## free-standing (100) slab of polar orthorhombic (Pca21) ZrO2 with 6 cation layers, Al-doped in the second cation plane, 2 Zr replaced and 1 O removed per 1×2 cell of 51 Å², no adsorbates, polar axis c
PBEsol on r2SCAN+rVV10 geometries results
remark: the same calculation in r2SCAN+rVV10 missed its lab check; the doped film is only metastable; includes the doped film's leaving its phase with the dopants in the middle
segregation energy from the film's middle (negative if favorable): 0.102 eV per Al

## free-standing (001) slab of polar orthorhombic (Pca21) HfO2 with 6 cation layers, P ∥ c, 1×2 supercell of area 52 Å², 2 OH⁻/H⁺ adsorbate pairs on the +/− polar faces, 2 Al on Hf sites plus 1 V_O, dopants in the first cation layer at the − face
r2SCAN on r2SCAN+rVV10 geometries results
remark: the same calculation in r2SCAN+rVV10 missed its lab check; the doped film is only metastable with the dopants in the middle
segregation energy from the film's middle (negative if favorable): -0.986 eV per Al